{"compound": "Cu2O(100) model of the Cu native oxide, with 5.6 bridging OH sites per nm²", "system": "tricarbonyl(trimethylenemethane)ruthenium adsorbed on a full inhibitor layer of (dimethylamino)trimethylsilane (bound by SiMe3(NMe2) + H* → SiC3H9* + C2H7N; 2.8 per nm²), 1.43 nm² cell, gas at 10 Pa", "method": "transition-state theory on optB88-vdW//r2SCAN+rVV10", "remark": "not checked against measurements; with estimated vibrations", "log10(equilibrium coverage) of the molecularly adsorbed species at 250 °C, as a fraction of sites and with reactions neglected": -10.1}